alpha-magnesium sesquicarbide by PBEsol+D3(BJ) => formation energy 0.19 eV/atom [measured: formation enthalpy 79.5 kJ/mol (298 K)]